Simulation summary

With PBEsol, we obtain for the platinum telluride Pt7Te (Fm-3m) a calculated VBM–CBM gap of 0.0 eV.